Simulation summary

formula  symmetry  system  theory  remark  result
SiBr2Cl2 on the Si-terminated (110) surface of Mo5Si3  -  -  rev-vdW-DF2  this method missed its lab check  chemisorption or physisorption energy (negative if bound) -0.47 eV; energy of formation from HCl(g), SiH4(g), HBr(g) and H2(g) -3.53 eV
baddeleyite-type HfO2  -  H_i-N_i complex, charge +1, spin 1/2, about C1 symmetry, nucleus: N with 1 H at 1.05 Å, 1 O at 1.35 Å and 4 Hf at 2.18 to 2.83 Å, part of the defect and with the most spin  r2SCAN on HSE06 geometries  this charge is never the stable one; in a test radical the isotropic part was over 25% off the all-electron value  a_iso(¹⁴N) 49.8 MHz; ¹⁴N dipolar HFCC A_dip (A∥ = A_iso + 2A_dip) 38.4 MHz
Re(0001) with a terrace Cl coverage of 1.0 nm⁻²  -  etch step *ReCl2 + *Cl → ReCl3(g) (the Re is an adatom, and takes Cl from the terrace), 1.05 nm² surface cell  r2SCAN+rVV10  -  ZPE(TS) − ZPE(IS) -0.01 eV
TiN  #225  free-standing 0.57 nm diameter [110] nanowire, Ti4N4 per period, 8 atoms in total  RPBE on rescaled r2SCAN geometries  -  N(EF) (with broadening, EF within the gap) 0.391 states/(eV atom)